Calculated properties

* HfZr2S6 in P-3m1: DFT (LDA) computed highest occupied to lowest unoccupied eigenvalue gap 0.000 eV
* B4AsP3 in P-43m: hybrid DFT (HSE06) mass density 3.647 g/cm3, mean distance to the closest neighbouring atom 1.976 Å, a-axis lattice constant 4.581 Å, average distance between P and its 4 nearest neighbours 1.968 Å, average distance between As and its 4 nearest neighbours 2.033 Å
* MgScTiS4 in Imma: vdW-DF2 DOS within ~0.4 eV of EF 0.408 states/eV per atom, electron spin polarization in an energy window around EF 74.18 %, maximum local spin moment 0.806 μB
* CaMg2Pt9 in R-3m, neutral Pt vacancy (6-fold site), 36-atom cell, from the pure elements: hybrid DFT (HSE06) (remark: doubtful: it includes the strain energy of another functional's geometry) formation enthalpy 1.95 eV
* (010) Y3Ni2Si2 surface in Immm, d_slab = 8.1 Å: DFT (LDA) (remark: doubtful: it includes the strain energy of another functional's geometry) surface energy per unit area 1.63 J m⁻²
* PdAsO4 in I41md: DFT (LDA) DOS within ~0.4 eV of EF 0.329 states/eV per atom
* zinc in R-3m, Cd(Zn) defect (site 1 of 2), 3.7% Cd substitution: DFT (r2SCAN) (remark: doubtful: the result may owe much to the strain of another method's geometry) DOS within ~0.4 eV of EF 0.191 states/eV per atom
* Cs2KNa3I6 in Cm: DFT (PBEsol) atomic volume 41.2 Å^3/atom
* Sc3Ag3InSe8 in R-3m, In(Sc)^× defect, 30 atoms per supercell: r2SCAN+D3(BJ)-ATM DOS within ~0.4 eV of EF 0.409 states/eV per atom
* (100) CaMg2Cu2 surface in I4/mmm, d_slab = 6.2 Å: DFT (PBEsol) surface energy per unit area 0.89 J m⁻²
* La2PdCuGe2 in P-6m2, Pd(i)^× defect, 24 atoms per supercell: optB88-vdW DOS within ~0.4 eV of EF 0.580 states/eV per atom
* BiAlO3 in Pcca, (001) surface, 9.8 Å film: WC electron affinity (EA) 3.41 eV
* L10 VIr in P4/mmm, Ge(Ir) defect, substitution level 1/16: hybrid DFT (HSE06) substitutional energy -0.18 eV
* (110) C49 hafnium digermanide surface, d_slab = 3.7 Å: hybrid DFT (HSE06) work function φ 3.58 eV
* (10-11) yttrium(III) selenide surface in R-3c, d_slab = 8.8 Å: hybrid DFT (HSE06) mean distance to the closest neighbouring atom 2.807 Å, slab thickness between the outermost nuclei 6.212 Å, shortest interatomic distance 2.758 Å
* (100) HfTi2N2 surface in Immm, d_slab = 9.3 Å: DFT (r2SCAN) mean distance to the closest neighbouring atom 2.067 Å, slab thickness between the outermost nuclei 7.673 Å, shortest interatomic distance 2.005 Å
* Rb2PdBr3I in Amm2: DD-RSH-CAM computed energy band gap 4.04 eV
* ScFeC2 in P4/nmm, Ni(Fe) defect, substitution level 1/8: PBEsol+DMFT largest lasting magnetic moment of any d shell in the paramagnetic regime 0.738 μB, maximum instantaneous local moment of a d shell 1.853 μB
* Cu3SbS4 in Pmn21, Bi(Sb) defect, substitution level 1/4: r2SCAN+SOC DOS within ~0.4 eV of EF 0.391 states/eV per atom
* Sr4ZnIn in P4/mmm, (110) surface, 8.4 Å film: SOGGA work function φ 2.81 eV
* 4Ha-niobium diselenide, Cl(Se) defect (site 1 of 4), substitution level 1/24: r2SCAN+D3(BJ) substitutional energy -0.99 eV
* (010) CoCu5Al4 surface in C2/m, d_slab = 7.9 Å: BEEF-vdW DOS within ~0.2 eV of EF 0.519 states/eV per atom, maximum local spin moment 1.521 μB
* (11-20) FeCo2Ni surface in R3m, d_slab = 4.9 Å: DFT (PBEsol) mean distance to the closest neighbouring atom 2.362 Å, slab thickness between the outermost nuclei 3.714 Å, shortest interatomic distance 2.342 Å
* Ba2MnB2O6 in C2/m, (010) surface, 8.0 Å film: r2SCAN+rVV10 (remark: not the ground state) maximum local spin moment 4.357 μB
* Ta2Pt4Ni3, (001) film, approximately 8 Å thick, indexed in the ordered unit cell, with Cu on the outermost Ni sites: hybrid DFT (HSE06) DOS within ~0.2 eV of EF 0.501 states/eV per atom
* Hf2Ta2C3 in P-1, Hf(i)^× defect, 35 atoms per supercell: hybrid DFT (HSE06) DOS within ~0.4 eV of EF 0.249 states/eV per atom
* ordered CdS0.5Se0.5 in Pmmn, Se(S)^× defect, 32-atom supercell, referenced to the pure elements: r2SCAN+SOC (remark: doubtful: it includes the strain energy of another functional's geometry) formation enthalpy 0.19 eV
* (010) La2PtPd2 surface in Immm, d_slab = 13.3 Å: vdW-DF3-opt2 DOS within ~0.2 eV of EF 0.757 states/eV per atom
* Ni12Sn3Sb in P4/mmm: LAK (remark: doubtful: it includes the strain energy of another functional's geometry) ΔHf 0.00 eV/atom
* Ru2NiAl2 in I4mm, Al(Ru)^× defect (next to 8 Al, 1 Ni and 5 Ru), 25-atom supercell, referenced to the pure elements: DFT (r2SCAN) formation enthalpy 0.30 eV
* In2GaAl3As6 in P31m, neutral H interstitial, 36-atom cell, from the pure elements: PET-OMat-S+D3(BJ) (machine-learned potential) formation enthalpy 1.21 eV
* AgGeAsO5 in C2/c, Vac(Ag)^× defect, 32-atom supercell, referenced to the pure elements: r2SCAN+rVV10 formation enthalpy 1.00 eV